DFT results

Cs₂SnI₅Cl (space group I4mm, no. 107)
functional: r2SCAN+rVV10 shifted to the HSE06 gap
calculated onset above band gap: 0.41 eV
onset of direct absorption at 10 per μm: 2.45 eV
direct absorption at 589 nm: 6.2 per μm
efficiency of an ideal solar cell 0.5 μm thick by direct absorption: 23.7 %

Zr₂V₁₂P₇ (space group P6̄, no. 174)
functional: r2SCAN
magnetisation: 0.027 T
spin polarisation at Fermi level: -4 %

RbLiThSe₃ (space group Cmcm, no. 63)
functional: r2SCAN+rVV10 shifted to the HSE06 gap
onset of direct absorption at 1 per μm: 3.46 eV
calculated onset above band gap: 0.28 eV
onset of direct absorption at 10 per μm: 3.67 eV
direct absorption at 589 nm: 0.00 per μm
efficiency of an ideal solar cell 0.5 μm thick by direct absorption: 1.3 %

LaPd₂PtSi (space group P4mm, no. 99)
functional: r2SCAN
reflectance (450 nm): 46 %
reflectance (550 nm): 45 %
reflectance (633 nm): 53 %
reflectance (650 nm): 55 %

ScInF₄ (space group C2/c, no. 15)
functional: r2SCAN
hole mass (along c): 0.57 m_e
hole mass (along b): 1.4 m_e
hole mass (normal to the bc plane): 5.2 m_e

CoPtGe (space group P2₁/m, no. 11)
functional: r2SCAN
mean field temperature: 825 K
Curie Weiss temperature: 825 K
magnon bandwidth: 711 meV

Sr₂Ga₂Ge₃ (space group Cmcm, no. 63)
functional: r2SCAN
unscreened plasma energy of free electrons: 3.77 eV
least unscreened plasma energy over polarisations: 3.07 eV
lowest plasmon: 12.93 eV
plasmonic quality −ε1/ε2 at 633 nm: 0.05
sunlight absorbed by an opaque piece: 40 %
daylight through a 10 nm film: 23 %

SrCuAgGe₂ (space group I4̄m2, no. 119)
functional: r2SCAN
plasma frequency: 5.60 eV
rms Fermi velocity: 8.99 ×10⁵ m/s
resistivity times mean free path: 14.2 ×10⁻¹⁶ Ω m²
lowest plasma frequency: 5.08 eV
highest plasma frequency: 6.52 eV
resistivity times mean free path along best axis: 11.0 ×10⁻¹⁶ Ω m²

Rb₂Ag₂PdCl₆ (space group C2/m, no. 12)
functional: r2SCAN+rVV10
energy above hull: 30 meV/atom
cohesive energy: 3.12 eV/atom
density: 4.06 g/cm³

CsC2AsH6Se2 (space group C2/c)
functional: r2SCAN
remark: elastically unstable
elastic constant (C11): 18.0 GPa
elastic constant (C12): 11.2 GPa
elastic constant (C13): 3.5 GPa
elastic constant (C22): 15.8 GPa
elastic constant (C23): 4.5 GPa
elastic constant (C33): 14.8 GPa

KAgYCl₆ (space group C2, no. 5)
functional: r2SCAN+rVV10
volume: 29.3 Å³/atom

Al₂Se₂IBr (space group Cm, no. 8)
functional: r2SCAN+rVV10
field gradient Vzz (I): 52.3 ×10²¹ V/m²
field gradient's asymmetry (I): 0.23
quadrupole coupling size (I): 871 MHz
highest NQR line (I): 258 MHz
field gradient Vzz (Br): 32.0 ×10²¹ V/m²
field gradient's asymmetry (Br): 0.12